Calculated properties

| crystal | space group | case | functional | surface energy [J/m²] |
|---|---|---|---|---|
| (001) α-Sr2VO4 surface | - | slab thickness = 12.6 Å | PBEsol | 0.7 |
| (100) Zn2SeS surface | No. 31 | slab thickness = 7.8 Å | PET-OMat-S+D3(BJ) (machine-learned potential) | 0.5 |